Simulation summary

compound  space group  system  functional  calculated band gap [eV]
Pb7GeO8  Cm  +2% biaxial strain in the (001) plane  PBE  1.0